Calculated properties

| formula | symmetry | functional | result |
|---|---|---|---|
| ZrBeLi6F12 | I41/amd, No. 141 | r2SCAN | m* of holes parallel to the (001) plane 19 mₑ; effective mass of holes in the c direction 13 mₑ |
| Zn2HfSc3 | P4/mmm, No. 123 | r2SCAN | calculated VBM–CBM gap 0.0 eV |